Formula & Space group & Case & Theory & Remark & Formation enthalpy [eV] \\
\hline
hafnium zirconium nitride HfZrN$_2$ & P-6m2, no. 187 & neutral H interstitial ($\mathrm{H_{i}}$), 36-atom supercell, referenced to the pure elements & DFT (PBEsol) & - & 0.58 \\
TaWC & P3m1 & neutral W vacancy, 27-atom cell, from the pure elements & DFT (PBE) & doubtful: it includes the strain energy of another functional's geometry & 3.06 \\
barium titanium tantalum oxide Ba$_2$TiTaO$_6$ & P4/mmm, no. 123 & neutral Ba vacancy (VBa), 30-atom supercell, referenced to the pure elements & SevenNet-0 (machine-learned potential) & - & 2.55 \\
tungsten molybdenum selenide WMoSe$_4$ & - & neutral W vacancy (VW) in a sheet, 36-atom supercell, referenced to the pure elements & DFT (PBEsol) & - & 5.87 \\
Ge$_3$Si$_6$C & Cm, no. 8 & neutral H interstitial ($\mathrm{H_{i}}$), 30-atom supercell, referenced to the pure elements & DFT (PBEsol) & - & -0.28 \\
WTi3Si4 & Pmm2 & neutral N interstitial, under -0.5% of biaxial strain in the (001) plane ({10-10} on the underlying hexagonal axes), 32-atom cell, from the pure elements & DFT (PBE) & - & -0.79 \\
magnesium cadmium tin oxide MgCdSn$_2$O$_6$ & R3, no. 146 & neutral native Mg interstitial ($\mathrm{Mg_{i}}$), 40-atom supercell, referenced to the pure elements & revPBE+D3(BJ) & doubtful: it includes the strain energy of another functional's geometry & -0.05 \\
In4TeSe2S & R3m & neutral Se-on-Te antisite, 32-atom cell, from the pure elements & PET-OMat-S+D3(BJ) (machine-learned potential) & - & -0.56 \\
intermetallic TiNiAl$_4$ & Amm2, no. 38 & neutral Al-on-Ni antisite defect (AlNi), 36-atom supercell, referenced to the pure elements & TPSS & doubtful: it includes the strain energy of another functional's geometry & 0.78 \\
Ga$_5$P$_2$As$_3$ & Cm, no. 8 & neutral As vacancy (VAs) (site 1 of 2), 30-atom supercell, referenced to the pure elements & r2SCAN meta-GGA & - & 3.81 \\
intermetallic NiCu$_2$Al & F-43m, no. 216 & neutral Ni vacancy (VNi), 32-atom supercell, referenced to the pure elements & DFT (PBEsol) & - & 0.93 \\
indium aluminum gallium selenide In$_4$Al$_3$GaSe$_{12}$ & R3, no. 146 & neutral In vacancy (VIn) (site 1 of 4), 40-atom supercell, referenced to the pure elements & PET-OMat-S (machine-learned potential) & - & 3.24 \\
hafnium tin sulfide Hf$_2$SnS$_6$ & P-3m1, no. 164 & neutral Sn-on-S antisite defect (SnS) (site 3 of 3), 36-atom supercell, referenced to the pure elements & PBE+D3(BJ) & doubtful & 3.87 \\
Al$_4$P$_3$As & R3m, no. 160 & neutral native As interstitial ($\mathrm{As_{i}}$), 48-atom supercell, referenced to the pure elements & DFT (PBEsol) & - & 3.28 \\
zirconium ditelluride & P-3m1, no. 164 & neutral Te vacancy (VTe), supercell of 27 atoms, under zirconium-rich conditions & DFT-LDA & doubtful: it includes the strain energy of another functional's geometry & 1.31 \\
gallium aluminum nitride GaAlN$_2$ & R-3m, no. 166 & neutral Ga-on-Al antisite defect (GaAl), 32-atom supercell, referenced to the pure elements & PBEsol+D3 & doubtful: it includes the strain energy of another functional's geometry & 2.41 \\
SnGe3 & P3m1 & neutral Sn vacancy, 36-atom cell, Ge-rich & r2SCAN meta-GGA & - & 2.56 \\
Fe6GaBi & P-6m2 & neutral Fe vacancy (site 2 of 2), 24-atom cell, from the pure elements & DFT (PBEsol) & - & 0.63 \\
LiAuS & Fddd & neutral S-on-Au antisite, 24-atom cell, from the pure elements & PET-OMat-S (machine-learned potential) & - & 1.23 \\
Ge2Si5 & Cm & neutral Ge-on-Si antisite (site 2 of 10), 42-atom cell, Ge-rich & RPBE & doubtful: it includes the strain energy of another functional's geometry & 0.12 \\
WMoSSe$_3$ & P3m1, no. 156 & neutral Se vacancy (VSe) (site 1 of 3), 24-atom supercell, referenced to the pure elements & revPBE & doubtful: it includes the strain energy of another functional's geometry & 2.28 \\
ZrGe$_3$Si$_2$N$_8$ & R-3m, no. 166 & neutral Si vacancy (VSi), 28-atom supercell, referenced to the pure elements & r2SCAN meta-GGA & doubtful: it includes the strain energy of another functional's geometry & 10.29 \\
WGeSi & I4mm, no. 107 & neutral W vacancy (VW), 27-atom supercell, referenced to the pure elements & vdW-DF2 & doubtful: it includes the strain energy of another functional's geometry & 0.99 \\
FeSi-type RuSi & P213 & neutral F interstitial, 32-atom cell, Si-rich & DFT-LDA & doubtful: it includes the strain energy of another functional's geometry & 1.31 \\
hafnium zirconium nitride Hf$_5$ZrN$_6$ & P2/m, no. 10 & neutral O interstitial ($\mathrm{O_{i}}$), 24-atom supercell, referenced to the pure elements & DFT (PBEsol) & - & -0.15 \\
GeBiSb$_3$Se$_7$ & P3m1, no. 156 & neutral Se-on-Sb antisite defect (SeSb) (site 3 of 3), 36-atom supercell, referenced to the pure elements & rVV10 & - & 1.54 \\
tungsten trioxide & P4/mmm, no. 123 & neutral W vacancy (VW), in-plane strain: +2% biaxial, plane: (001), cell size: 32 atoms, μ_O at the O-rich limit & WC & doubtful: it includes the strain energy of another functional's geometry & 8.50 \\
θ-alumina & C2/m, no. 12 & neutral native O interstitial ($\mathrm{O_{i}}$), supercell of 60 atoms, under oxygen-rich conditions & r2SCAN meta-GGA & - & 2.51 \\
GaAl2N3 & P3m1 & neutral Al vacancy (site 1 of 2), 24-atom cell, from the pure elements & PBE+D3(BJ) & doubtful: it includes the strain energy of another functional's geometry & 9.39 \\
In$_2$NAs & R3m, no. 160 & neutral In-on-As antisite defect (InAs), 28-atom supercell, referenced to the pure elements & vdW-DF-cx & doubtful: it includes the strain energy of another functional's geometry & 0.57 \\
CdB$_4$Sn & Pmmm, no. 47 & neutral Sn-on-Cd antisite defect (SnCd), 24-atom supercell, referenced to the pure elements & r2SCAN meta-GGA & - & 0.55 \\
In$_2$Ga$_2$S$_2$TeSe & P31m, no. 157 & neutral Ga vacancy (VGa) (site 4 of 4), 24-atom supercell, referenced to the pure elements & PBE+D3(BJ) & doubtful & 2.58 \\